Computed values

In3Ga3STe5, two-dimensional (2D) nanosheet by HSE (remark: doubtful) → electron affinity 3.75 eV
zinc metastannate (ZnSnO3) (space group Pnc2), (010) surface plane, film thickness 15.6 Å by DFT-LDA → electron affinity 5.31 eV
Bi2OSF2 (110) (space group Pmc21), film thickness 6.9 Å by HISS+SOC → electron affinity 4.35 eV
lithium monophosphide (LiP) (space group P21/c), (010) surface plane, film thickness 4.9 Å by HSE → electron affinity 4.00 eV
InGa4P5 (11-20) (space group R3m), film thickness 5.9 Å by DFT-LDA → electron affinity 5.09 eV
yttrium scandate (YScO3) (space group R-3), (10-11) surface plane, film thickness 13.6 Å by HSE03+SOC → electron affinity 1.31 eV
lithium azide (LiN3) (space group C2/m), (010) surface plane, film thickness 11.5 Å by r2SCAN+rVV10 → electron affinity 1.78 eV
Pb4CdS3Se2 (11-20) (space group R3m), film thickness 4.2 Å by EV93 → electron affinity 2.57 eV
Tl2ReCl2Br4 (001) (space group C2/m), film thickness 17.7 Å by HSE (remark: not the ground state) → electron affinity 4.29 eV
Sr2AgO2Br (11-20) (space group R-3m), film thickness 4.0 Å by r2SCAN+D3(BJ) → electron affinity 1.42 eV
KLiZnO2 (110) (space group C2/m), film thickness 9.4 Å by HISS → electron affinity 1.26 eV
H4NBr phase III, two-dimensional (2D) nanosheet, 2L by mBEEF → electron affinity 2.57 eV